Calculated properties

Crystal	Symmetry	Case	Theory	Remark	Result
CH2 adsorbate on Ir(111) precovered with ethylcyclopentadienyl at an areal density of 1.9 nm⁻²	-	surface cell area 1.61 nm²	rev-vdW-DF2	an adsorbed state may be short-lived	net Bader charge of the adsorbate -0.27 e; work-function difference between the surface with and without the adsorbate -0.03 eV; harmonic ν_max of the adsorbate 2951 cm⁻¹
InGaZnO4 (amorphous, surface OH: 6.9 nm⁻²)	-	band of the O-H stretch of hydrogen-bonded OH bonded to Ga and In (one mode per cell) at the reacting site after the step O-H* + TiCl4 → O-TiCl3* + HCl, cell area 1.2 nm²	DFT (PBEsol)	not checked against measurements; one small patch, and a learned potential made the glass; the product may have lower forms	absolute IR intensity A per cell (E-field perpendicular to the surface) 44 km/mol
substitutional C on an O site with added H near the amorphous Al2O3/amorphous InGa3Zn2O8 interface	-	at a depth of 1.8 Å in amorphous InGa3Zn2O8 from interface 1	HSE06 hybrid DFT	one site in one model; includes a wider rearrangement of the stack; an unsure charge correction; the passivant doesn't stay bonded at the defect; its depth differs with its charge; not checked against measurements	detachment energy of hydrogen as a free atom, with the charge state staying at +4 1.61 eV
the reaction SiH2I2* → SiH2I* + I* on Si-terminated tetragonal WSi2(112) precovered with 8.0 Cl per nm²	-	1.24 nm² cell	harmonic transition-state theory on r2SCAN+rVV10//rev-vdW-DF2	the same calculation in rev-vdW-DF2 missed its lab check on clean surfaces' barriers; the layer has a lower arrangement that the search missed; the surface itself rearranges; counts from the reactant's rearranged layer; the top may be too high, as its layer is in a higher form than the reactant's; may include a further rebuilding of the surface; no saddle, and the path may rise further	common logarithm of the reaction probability per surface collision from the gas phase at 300 °C, layer blocking not included -25.7
vitreous GeS2	-	reaction S-S + H2 → S-H + H-S of one molecule with one S-S bond, lowest of all such bonds tested	rev-vdW-DF2 on r2SCAN+rVV10 geometries	barely checked against measurements; a learned potential made the glass; probably about 0.2 eV too low, to judge by coupled cluster on molecules	transition state energy ETS (referenced to the free gas and pristine glass) 1.90 eV
SiF3CH3–TiSi2(131) adsorption system (Strukturbericht C54 substrate, Si/Ti termination, Miller indices in the a < b < c setting)	-	-	rev-vdW-DF2	this method missed its lab check	adsorbate binding energy (negative = attractive) -0.78 eV; formation energy referenced to gas-phase CH4, SiH4, HF and H2 -4.65 eV
MgZnSe2	P-4m2	interstitial B, an ordered alloy	r2SCAN+rVV10	the spin is unsure; a lower state may be missing	unpaired-electron count n_unp at a net charge of +3 0.0; unpaired-electron count n_unp at a net charge of +1 0.0; unpaired-electron count n_unp at a net charge of 0 1; unpaired-electron count n_unp at a net charge of -1 0.0; local magnetic moment on the B atom in charge state 0, within its PAW sphere 0.20 μ_B
Y/W co-substituted Pca2₁ HfO2 (Y on 12.5% of cation sites, W on 6.25% of cation sites)	-	zero stress, single Hf26Y4W2O64 SQS, homogeneous polarization switching via the tetragonal phase	r2SCAN meta-GGA	the same calculation in r2SCAN+rVV10 missed its lab check; probably an upper bound; real films switch at far lower fields	forward intrinsic coercive field (maximum-slope estimate from the switching path) 12.6 MV/cm; intrinsic coercive field for backward switching, from the steepest slope of the energy path 10.9 MV/cm
alpha-aluminum(III) oxide	R-3c	F_O–Ca_Al center, charge +2, spin 1, about C1 symmetry, nucleus: O with 4 Al at 1.88 to 2.15 Å and 1 O at 2.13 Å, with the most spin	DD-PBE0 on HSE06 geometries	-	isotropic ¹⁷O hyperfine constant A_iso -32.3 MHz; anisotropic part b of the ¹⁷O hyperfine interaction (A∥ = a_iso + 2b) -41.2 MHz; ¹⁷O nuclear quadrupole coupling e²Qq/h -8.75 MHz; Voronoi spin population of the atom 0.499 electrons
CoCp2 adsorbed on chlorinated monoclinic HfO2(-111), with 2.3 terminal Cl and 6.9 bridging Cl per nm²	-	coverage 0.76 per nm², intact	r2SCAN+rVV10	the gap nearly closes, so it's sensitive to the cell and method	net Bader charge of the adsorbate 0.39 e; adsorption-induced vacuum level shift -1.47 eV; absolute Hirshfeld spin moment of the adsorbate 0.56 μ_B
InAlP2 (P-4m2) with Se on 3.12% of the P sites (6.8×10²⁰ cm⁻³)	-	ordered alloy, periodic array of neutral dopants, at the undoped r2SCAN lattice, no spin-orbit coupling	r2SCAN meta-GGA	not checked against measurements	free electrons per dopant 1
beta-gallium sesquioxide	C2/m	point defect Ag_Ga, charge 0, spin 1, on the Ga site with 6 O at a mean 2.00 Å, about Cs symmetry, nucleus: Ga with 4 O at 1.83 to 1.86 Å, 3.36 Å from the atom with the most spin, mean of 2 alike	HSE06 hybrid DFT	-	⁶⁹Ga quadrupole coupling constant 13.0 MHz; asymmetry of the EFG tensor 0.73; Voronoi spin population of the atom 0.001 electrons; site-projected net spin of s character (PAW sphere) -0.001 electrons; p contribution to the site's PAW-sphere spin magnetisation -0.001 electrons; d-orbital spin population in the atom's PAW sphere 0.003 electrons
H interstitial near where Al2SiO5 meets the (0001) face of GaN	-	2.4 Å into the GaN from interface 2, the N face, (000-1), of GaN against Al2SiO5, bonded to 1 Ga + 1 N at charge +1, bonded to 2 Ga at charge -1	HSE06 hybrid DFT	one site in one model	integrated spin density in charge state 0 1 μ_B; intrinsic atomic orbital (IAO) partial charge of H in charge state 0 0.06 e; largest local magnetic moment by Hirshfeld analysis, on H, charge state 0 0.34 μ_B
the reaction MoOCl3* + Zn* → MoOCl2* + ZnCl* on Mo(110) precovered with 14.3 Zn per nm²	-	1.12 nm² cell	optB88-vdW//rev-vdW-DF2	the same calculation in rev-vdW-DF2 missed its lab check on clean surfaces' barriers; a lower minimum lies just before the saddle; the top lies below the separated reactants or products	transition-state energy relative to the separately adsorbed reactants -0.02 eV
Ni2Si	Pnma	dissolved Ir, rich limits set by the pure elements or spontaneous vacancies, ignoring other compounds	optB86b-vdW on r2SCAN geometries	the same calculation in r2SCAN missed its lab check	activation energy for Ni-vacancy-mediated diffusion at equilibrium under Ni-rich conditions, referenced to the most stable site 2.38 eV; equilibrium activation energy for diffusion by the Ni vacancy mechanism, relative to its most stable site (Si-rich limit) 1.58 eV
isolated slab with 8 metal-atom layers built from bulk non-polar Pbcn Hf0.5Zr0.5O2 in the (011) orientation	-	cations ordered in alternating Hf and Zr planes, 2 H2O added to each face of the 38 Å² surface cell, Miller indices for a 4.9 × 5.7 × 5.2 Å cell	r2SCAN+rVV10	not checked against measurements; it may have no barrier to the lower form; sensitive to the arrangement of H; only metastable	⟨q_Bader⟩ of cations in cation layer 1 (numbered from the higher-E_vac side) 2.66 e; ⟨q_Bader⟩ of cations in cation layer 2 (numbered from the higher-E_vac side) 2.68 e; ⟨q_Bader⟩ of cations in cation layer 3 (numbered from the higher-E_vac side) 2.68 e; ⟨q_Bader⟩ of cations in cation layer 4 (numbered from the higher-E_vac side) 2.68 e; ⟨q_Bader⟩ of cations in cation layer 5 (numbered from the higher-E_vac side) 2.68 e; ⟨q_Bader⟩ of cations in cation layer 6 (numbered from the higher-E_vac side) 2.68 e